Calculated properties

crystal & symmetry & functional & result \\
\hline
RbKNaReO4 & I-4 & MACE-MPA-0 (machine-learned potential) & stiffness matrix element C44 14.01 GPa; maximum phonon frequency at Γ (simulation cell) 807.8 cm-1; ν_H 0.289; polycrystalline longitudinal sound velocity 3.602 km s⁻¹; aggregate shear-wave velocity V_S 1.962 km s⁻¹; θ_D from the mean sound velocity 245.3 K \\
Ta2Nb4VN7 & P-6m2 & SevenNet-0 (machine-learned potential) & stiffness matrix element C44 109.2 GPa; ν_H 0.321 \\